formula & space group & case & functional & remark & donor level (0/+1) above Ev [eV] & donor level (0/+1) below Ec [eV] \\
\hline
RbBSe3 & P21/c, No. 14 & S atom occupying a Se lattice site (SSe), at (0.04, 0.69, 0.86) on a 4e lattice site & r²SCAN+rVV10 with HSE06 band edges & further charges may be stable & 0.02 & 2.48 \\